DFT results

β-Si<sub>3</sub>N<sub>4</sub>(0001) surface with 6.0 NH<sub>2</sub> and 6.0 NH groups per nm², Si atom (in Cl4H3N2Si2; bonded to N, Cl and Si, and to N of the surface) of the adsorbed product of the step N-Si(SiCl3)Cl2* + N2H4 → N-Si(SiCl3)Cl(NHNH2)* + HCl (earlier: Si2Cl6 binds at N-H and loses Cl as HCl; SiCl3 = trichlorosilyl), areal coverage of 0.67 per square nanometer; PBEsol ΔSCF on r2SCAN+rVV10 geometries (remark: not checked against measurements; the product may have lower forms); Si 2p3/2 core-level shift with respect to Si bound to 3 Cl and another Si in gaseous Si<sub>2</sub>Cl<sub>6</sub> -3.17 eV
(100) surface of β-ZrF<sub>4</sub>, ligand transfer F* + HCOOH → HCOO* + HF, which hands HCOO to a top Zr atom (originally bonded to 6 F), A = 1.54 nm² per surface cell; ωB97M-V//r2SCAN+rVV10 (remark: not checked against measurements; the product has a lower form); E<sub>rxn</sub>, isolated reactants to isolated products 0.52 eV; energy of the desorbed gaseous product relative to its adsorbed state 0.83 eV
NbC (Fm-3m, no. 225), chromium diffusing by the vacancy mechanism, substituting for Nb, as a complex with a vacant Nb site; optB86b-vdW on r2SCAN geometries (remark: the same calculation in r2SCAN missed its lab check); E<sub>a</sub> for diffusion at constant c<sub>v</sub> 4.42 eV
indium zinc oxide (amorphous, 2 In per 1 Zn), In atom (bonded to 5 O; 3.73 Å from the defect) at an O vacancy holding one H (charge -1; as H on metal; the missing O was bonded to 3 In; nearest metals In at 1.8 Å, In at 2.1 Å, In at 2.7 Å, In at 3.5 Å and In at 3.6 Å); LAK on r2SCAN geometries (remark: such values missed their lab check, which had only other elements; a learned potential made the glass; it may ionize in a larger cell; metals trap two of the electrons, and in HSE06 such forms are almost never as stable as charge +1); ¹¹⁵In quadrupolar coupling constant C_Q -192 MHz
CH<sub>3</sub>CH(CH<sub>3</sub>)NC(CH<sub>2</sub>)NC(CH<sub>3</sub>)CH<sub>3</sub>* → CH<sub>3</sub>CH(CH<sub>3</sub>)NC(CH<sub>2</sub>)NC(CH<sub>2</sub>)CH<sub>3</sub>* + H* on Al/Cu-terminated η2-CuAl(001) (axes b < c < a); optB88-vdW//rev-vdW-DF2 (remark: the same calculation in rev-vdW-DF2 missed its lab check; the barrier may be far too high, as the path may not begin at the reactant's lowest pose); activation energy from the adsorbed reactant 0.80 eV
bulk InSb (F-43m) in which 3.12% of the indium sites are occupied by beryllium (impurity density 4.5×10²⁰ cm⁻³), periodic dopant array, charge state q = 0, cell fixed to the undoped r2SCAN+rVV10 lattice, no SOC; HSE06 on r2SCAN geometries (remark: not checked against measurements); hole–dopant scattering potential (rms matrix element × cell volume) for states 0.48 Å⁻¹ apart and 0.25 eV from the band edge 44 eV Å³
ferroelectric orthorhombic HfO<sub>2</sub>, complex formed by tantalum incorporated on the hafnium sublattice and magnesium incorporated on the hafnium sublattice, charge 0, spin 1/2, about C1 symmetry, nucleus: O with 3 Hf at 2.05 to 2.15 Å, 2.76 Å from the atom with the most spin; r2SCAN on HSE06 geometries (remark: this charge is never the stable one; the electron may be partly the host's own; in a test radical the isotropic part was over 25% off the all-electron value); ¹⁷O hyperfine coupling (A<sub>xx</sub> + A<sub>yy</sub> + A<sub>zz</sub>)/3 -6.03 MHz; A<sub>dip</sub>(¹⁷O) (A∥ = A<sub>iso</sub> + 2A_dip) -4.85 MHz
cubic Y<sub>2</sub>O<sub>3</sub>, complex formed by hafnium incorporated on the yttrium sublattice and aluminum incorporated on the yttrium sublattice, charge-state-specific ground-state geometry; HSE06 hybrid DFT (remark: the supercell may bias an open shell's anisotropy; unreliable, as a carrier is only weakly bound; not checked against measurements); formation energy change ΔE<sub>form</sub> of the defect in charge state 0 for a -1.5% hydrostatic change in cell volume -194 meV; formation energy change ΔE<sub>form</sub> of the defect in charge state 0 for a +1.5% hydrostatic change in cell volume 178 meV; E<sub>f</sub>(ε) − E<sub>f</sub>(0) for charge state q = 0, biaxial strain ε = -2% in the (001) plane, most favorable orientation -296 meV; E<sub>f</sub>(ε) − E<sub>f</sub>(0) for charge state q = 0, biaxial strain ε = +2% in the (001) plane, most favorable orientation 222 meV; change in defect formation energy at -1% strain under uniaxial stress along [110] for charge state 0, most favorable orientation -113 meV; change in defect formation energy at +1% strain under uniaxial stress along [110] for charge state 0, most favorable orientation -22 meV